Calculated properties

Formula; Case; Functional; Result
gaseous Li(O2CH); name: (formato)lithium; ωB97X-D3(BJ); "central atom–ligand distance d(Li–O) 1.861 Å; angle O-Li-O 73 deg"
gaseous [Li(OH)]2; -; PBE0-D3(BJ); "interatomic distance between the central lithium atom and the oxygen atom of the ligand 1.766 Å; intrinsic atomic orbital charge on the central Li 0.88 e; q(Li) of the central atom from Bader analysis 0.90 e; d(M···M), M = central atom 2.243 Å"